Simulation summary

When a neutral Te vacancy (4-fold site) in NiAuTe4 in P2/m (24-atom cell) is calculated with HSEsol, the density of states within about 0.4 eV of the Fermi level is 0.363 states/eV per atom.
We ran DFT (r2SCAN) on AgAuSn8 in P2/c, no. 13 and found that its density of states within about 0.4 eV of the Fermi level is 0.408 states/eV per atom.
We ran HISS on Pt2CuIn4 in R-3m and found that its density of states within about 0.4 eV of the Fermi level is 0.369 states/eV per atom.
When the point defect Hf_Y (5-fold site) in Y4C5 in Pbam, no. 55 (1 out of 16) is calculated with hybrid DFT (HSE06) (remark: doubtful: the cells may differ in a second way, such as a distortion that only some of them made, so their differences needn't come from the stated change), the density of states within about 0.4 eV of the Fermi level is 0.219 states/eV per atom.
When the point defect Mo_Cr (3-fold site) in Cr23C6 in Fm-3m, no. 225 (1 out of 23) is calculated with HISS (remark: doubtful: the cells may differ in a second way, such as a distortion that only some of them made, so their differences needn't come from the stated change), the density of states within about 0.4 eV of the Fermi level is 0.380 states/eV per atom.
When HfIr3Ge4 in Pm, no. 6 is calculated with SCAN+rVV10, the density of states within about 0.4 eV of the Fermi level is 0.416 states/eV per atom.
We ran BEEF-vdW on Ge substituting for Al in TiPtAl in P63/mmc (1 in 12) and found that its density of states within about 0.4 eV of the Fermi level is 0.764 states/eV per atom.
We ran hybrid DFT (HSE06) on Ba2Au2SnAs in P-6m2, no. 187 (remark: doubtful) and found that its density of states within about 0.4 eV of the Fermi level is 0.365 states/eV per atom.
When Ca5Ir3O12 in P-62m, no. 189 is calculated with DFT (LDA), the density of states within about 0.4 eV of the Fermi level is 0.538 states/eV per atom.
When a neutral Pt vacancy (site 3 of 4) in MoPt9Cu2 in P4/mmm (48-atom cell) is calculated with BEEF-vdW, the density of states within about 0.4 eV of the Fermi level is 0.975 states/eV per atom.
When O substituting for N (next to 2 Hf and 4 Nb) in HfNb4N5 in I4/m (1 in 20) is calculated with r2SCAN+SOC, the density of states within about 0.4 eV of the Fermi level is 0.312 states/eV per atom.
When the neutral point defect C_i in ZrGe (zirconium monogermanide) in Cmcm, no. 63 (24 atoms per supercell) is calculated with HISS, the density of states within about 0.4 eV of the Fermi level is 0.301 states/eV per atom.
When the neutral point defect Zr_Sb in Zr10AlSnSb4 in C2, no. 5 (32 atoms per supercell) is calculated with DFT-PBEsol, the density of states within about 0.4 eV of the Fermi level is 0.802 states/eV per atom.
We ran r2SCAN+SOC on the point defect Mo_Pt in A15 Ti3Pt (1 out of 8) and found that its density of states within about 0.4 eV of the Fermi level is 1.204 states/eV per atom.
We ran HSE12s on NiAs-type TiSe in P63/mmc and found that its density of states within about 0.4 eV of the Fermi level is 0.421 states/eV per atom.
When La3HfSb5 in P63/mcm is calculated with hybrid DFT (HSE06), the density of states within about 0.4 eV of the Fermi level is 0.245 states/eV per atom.
We ran vdW-DF-cx on 1T-tantalum(IV) sulfide and found that its density of states within about 0.4 eV of the Fermi level is 0.462 states/eV per atom.
We ran r2SCAN-L on PdNi3B2 in Fmm2, no. 42 and found that its density of states within about 0.4 eV of the Fermi level is 0.598 states/eV per atom.
When Ca3NiCu in P21/m, no. 11 is calculated with DFT-PBEsol, the density of states within about 0.4 eV of the Fermi level is 0.550 states/eV per atom.
We ran DFT-PBEsol on the point defect Mn_Cu (site 1 of 4) in Pt4PdCu7 in P-3m1, no. 164 (3.57% Mn doping) and found that its density of states within about 0.4 eV of the Fermi level is 0.423 states/eV per atom, its spin polarisation near the Fermi level is -0.96 %, its net spin moment of the cell is 4.153 μB and its largest spin moment on one atom is 3.762 μB.
When In substituting for Sn in MgCo2Sn in P4/mmm (1 in 8) is calculated with DFT (r2SCAN), the density of states within about 0.4 eV of the Fermi level is 0.852 states/eV per atom, the spin polarisation near the Fermi level is -43.12 %, the net spin moment of the cell is 12.22 μB and the largest spin moment on one atom is 0.984 μB.
When RuPtAl4 in R-3m, no. 166 is calculated with hybrid DFT (HSE06), the density of states within about 0.4 eV of the Fermi level is 0.380 states/eV per atom.
When Fe substituting for Rh in Ca2RhNiGe2 in P-4m2 (1 in 4) is calculated with hybrid DFT (HSE06), the density of states within about 0.4 eV of the Fermi level is 0.401 states/eV per atom, the spin polarisation near the Fermi level is 9.64 %, the net spin moment of the cell is 5.784 μB and the largest spin moment on one atom is 2.904 μB.
When the point defect Cd_Cu in Pd5AuCu2 in I4/mmm, no. 139 (25% Cd doping) is calculated with vdW-DF-cx, the density of states within about 0.4 eV of the Fermi level is 0.824 states/eV per atom.
We ran vdW-DF3-opt1 on LaRu2SiAs in I4mm, no. 107 and found that its density of states within about 0.4 eV of the Fermi level is 0.439 states/eV per atom.
When the point defect Si_Co in C15 TiCo2 in Fd-3m, no. 227 (1 out of 16) is calculated with DFT (r2SCAN), the density of states within about 0.4 eV of the Fermi level is 1.257 states/eV per atom.
When the neutral point defect Al_Pd (12-fold site) in Pd3Al in P4/mbm, no. 127 (32 atoms per supercell) is calculated with r2SCAN+SOC, the density of states within about 0.4 eV of the Fermi level is 0.380 states/eV per atom.
We ran DFT-PBEsol on the neutral point defect Sc_Sr (site 2 of 2) in Sr3ScTa2O9 in P-3m1, no. 164 (30 atoms per supercell) and found that its density of states within about 0.4 eV of the Fermi level is 0.193 states/eV per atom.
When Zr3Pd4P4 in Immm, no. 71 is calculated with DFT (r2SCAN), the density of states within about 0.4 eV of the Fermi level is 0.361 states/eV per atom.
When Hf substituting for Ta in TaPt2Pd in Pmmn (1 in 8) is calculated with rev-vdW-DF2, the density of states within about 0.4 eV of the Fermi level is 0.475 states/eV per atom.
We ran r2SCAN+D3(BJ)-ATM on the neutral point defect O_i in C15 ytterbium dialuminide (24 atoms per supercell) (remark: doubtful: the average over energy may be far from the value at the Fermi level itself, and can even change the other way) and found that its density of states within about 0.4 eV of the Fermi level is 2.921 states/eV per atom.
We ran DFT-PBEsol on a neutral La vacancy in La4PdNi in P4/mcc (24-atom cell) and found that its density of states within about 0.4 eV of the Fermi level is 1.175 states/eV per atom.